Calculated properties

Compound	Space group	Theory	Formation energy [eV/atom]
Cs2RbBi2Cl9	P321	r2SCAN+rVV10	-1.77
Zn2AsAt	I-42d	r2SCAN+rVV10	-0.30
C14H10F4I2N6	P21/c	r2SCAN+rVV10	-0.20
BaPb4Te5	Immm	r2SCAN+rVV10	-0.79
Ag7O8(NO3)	Fmm2	r2SCAN	-0.18
Ba2PoF8	Imm2	r2SCAN	-3.40
MgMnCm2O6	P21/c	r2SCAN+U	-3.07
MoFe14Ge	Cmmm	r2SCAN	0.02